First-principles data

We ran ωB97M-V//ωB97X-D3(BJ) on gaseous WCl5(OtBu) (name: (tert-butoxo)pentachlorotungsten) and found that its W 5d character of the added electron's orbital in the geometry-optimised anion is 64 %, its Cl 3p character of the added electron's orbital in the geometry-optimised anion is 33 % and its RMS radius of the excess-electron orbital in the relaxed anion is 1.8 Å.